AlClI2 adsorbed on Al/Rh-terminated RhAl(110) by r²SCAN+rVV10//rev-vdW-DF2 (remark: the same calculation in rev-vdW-DF2 missed its lab check; a pose with a barely broken bond is lower; some starts fell apart, so it may be short-lived) => adsorption energy (negative if bound) -2.77 eV, formation energy (against Al(s), HCl(g), HI(g) and H2(g)) -5.69 eV
SiH2(NHtBu)2 adsorbed on bare CoSi2(111), ending in a Si-Co-Si trilayer, molecular adsorption, coverage 0.91 nm⁻² by vdW-DF2 (remark: not checked against measurements; at best metastable, as a reacted form is lower in r2SCAN+rVV10) => adsorption energy (negative if bound) -0.71 eV
WCl5 adsorbed on hydroxylated monoclinic HfO2(-111) with 2.3 × 10¹⁴ terminal and 2.3 × 10¹⁴ bridging OH per cm², molecular adsorption, coverage 0.76 nm⁻² by RPBE-D3//r²SCAN+rVV10 (remark: not checked against measurements; at best metastable, as a reacted form is lower in r2SCAN+rVV10; a bond of the surface opens) => adsorption energy (negative if bound) -2.67 eV
pyridine adsorbed on α-cristobalite SiO2(101) with 4.9 single silanols per nm², molecular adsorption, coverage 0.61 nm⁻² by HSE06-D3//r²SCAN+rVV10 (remark: the same calculation in r2SCAN+rVV10 missed its lab check) => adsorption energy (negative if bound) -0.93 eV
Hf(NEt2)4 adsorbed on bare Cu(111), molecular adsorption, coverage 0.67 nm⁻² by rev-vdW-DF2 (remark: the same calculation in r2SCAN+rVV10 missed its lab check) => adsorption energy (negative if bound) -1.27 eV
GeH4 adsorbed on Si(111), with one H on each top Si atom, coverage 0.87 per nm², intact by rev-vdW-DF2//r²SCAN+rVV10 (remark: not checked against measurements) => adsorption energy (negative if bound) -0.14 eV
NO on the mixed aluminum/scandium-terminated Al3Sc (111) surface by r²SCAN+rVV10//rev-vdW-DF2 (remark: the same calculation in rev-vdW-DF2 missed its lab check) => adsorption energy (negative if bound) -3.21 eV, formation energy (against NH3(g), H2O(g) and H2(g)) 1.25 eV
AlCl3 on β-Si3N4(10-10) with surface coverages of 4.5 NH2/nm² and 4.5 NH/nm², molecular adsorption, coverage 0.76 nm⁻² by ωB97M-V//r²SCAN+rVV10 (remark: not checked against measurements; counts from the monomer, though the vapour can be largely dimers) => adsorption energy (negative if bound) -2.75 eV
MoO2I2* on Mo(110) by RPBE//rev-vdW-DF2 (remark: the same calculation in rev-vdW-DF2 missed its lab check) => adsorption energy (negative if bound) -4.01 eV, formation energy (against Mo(s), HI(g), H2O(g) and H2(g)) -4.84 eV
SiMe3Cl adsorbed on amorphous Al2O3 with 7.2 OH per nm², molecular adsorption, coverage 0.90 nm⁻² by RPA@PBEsol//r²SCAN+rVV10 (remark: not checked against measurements; one small patch, and a learned potential made the glass; the surface is metastable, as it has a lower form; at best metastable, as a reacted form is lower in r2SCAN+rVV10) => adsorption energy (negative if bound) -0.45 eV
CuCl on CH3-covered, Al-terminated θ-CuAl2(001) (CH3 coverage 6.8 nm⁻²), A = 1.46 nm² by RPBE//rev-vdW-DF2 (remark: the same calculation in rev-vdW-DF2 missed its lab check on clean surfaces; the surface itself rearranges; the layer rearranges into a higher form than its reference, and a lower one may exist; an adsorbed state may be short-lived) => adsorption energy (negative if bound) -1.99 eV, change in adsorption energy from the clean surface (positive if weaker) 0.74 eV
O2 on the mixed nitrogen/titanium-terminated TiN (100) surface by RPBE//rev-vdW-DF2 (remark: the same calculation in rev-vdW-DF2 missed its lab check) => adsorption energy (negative if bound) -2.40 eV, formation energy (against H2O(g) and H2(g)) 2.32 eV